Calculated properties

Task: estimate the HSE06 hybrid DFT result for the S_P defect in ordered GaP0.5Sb0.5 (No. 122) (substituted fraction x = 1/10).
Answer: computed max. energy gap near E_F 1.358 eV and computed E_LUMO − E_HOMO 0.000 eV

Task: estimate the PBE0 result for the Mn_Ta defect in Ta2O5 (No. 59) (dopant: Mn, 12.5%).
Answer: computed max. energy gap near E_F 2.887 eV, computed E_LUMO − E_HOMO 2.887 eV, net spin magnetisation per cell 2 μ_B and maximum local spin moment 2.847 μ_B
As measured, undoped Ta2O5 (phase not stated) has a band gap of 3.9 eV.

Task: estimate the PBE0 result for the neutral V_Sn defect in SnGa2O4 (No. 40) (periodic cell with 42 atoms).
Answer: computed max. energy gap near E_F 2.637 eV and computed E_LUMO − E_HOMO 2.637 eV

Q: What does HSE06 hybrid DFT give for Cl substituting for Se (site 1 of 3) in PdGeSe3 (C2/m) (1 in 18)?
A: The computed max. energy gap near E_F is 1.433 eV and the computed E_LUMO − E_HOMO is 0.000 eV.

Task: estimate the N12-SX result for the neutral S_P defect in a sheet of AuPS2 (periodic cell with 32 atoms).
Answer: computed max. energy gap near E_F 1.473 eV, net spin magnetisation per cell 0.998 μ_B and maximum local spin moment 0.184 μ_B

Task: estimate the PBE0 result for the neutral V_Ge defect (site 1 of 2) in MgZnGe3O8 (No. 8) (periodic cell with 26 atoms).
Answer: computed max. energy gap near E_F 2.622 eV, computed E_LUMO − E_HOMO 2.099 eV, net spin magnetisation per cell 4 μ_B and maximum local spin moment 0.666 μ_B

Q: What does sX-LDA give for the Au_Cu defect in delafossite CuInO2 (substituted fraction x = 1/7)?
A: The computed max. energy gap near E_F is 1.595 eV and the computed E_LUMO − E_HOMO is 1.595 eV.

Q: What does DD-r2SCANH give for Cr substituting for Cu (site 1 of 2) in Cu3PS4 (Pmn21) (8.33% Cr)?
A: The computed max. energy gap near E_F is 1.751 eV, the computed E_LUMO − E_HOMO is 1.751 eV, the net spin magnetisation per cell is 5 μ_B and the maximum local spin moment is 3.981 μ_B.